First-principles data

formula	space group	system	method	remark	result
Pd2AgSn	P4/mmm, no. 123	-	PBEsol	-	ΘD (elastic) 250.1 K
LuScCu2O2Se2	P4mm, no. 99	at 5 GPa	HSE06	-	calculated lowest direct band-gap energy E_dir 2.521 eV
CrFe3	Pm-3n, no. 223	-	MS-B86bl	doubtful	magnetic moment per atom 1.4 μ_B/atom
C10H4Cl2N4Se4	P21/c	-	rVV10	-	mh* (harmonic average over directions) 1.643 m_e; modulus of rigidity (Hill average) 6.78 GPa; VRH-averaged elastic modulus E 17.81 GPa; νH 0.314
YWAs3	P2_1/m, no. 11	-1.5% biaxial strain in the (001) plane	WC	-	E_strain 2.358 meV atom⁻¹; avg. in-plane stress (+ = tension) -0.755 GPa
Cd6TiO8	Fm-3m, no. 225	-	PBEsol	-	E_f -1.5 eV atom⁻¹
HfCr3Al2C2	P3m1, no. 156	-	HSE06	-	average volume per atom 12 Å^3/atom
V2GaB	P63/mmc	-	HSE06	-	average volume per atom 12 Å^3/atom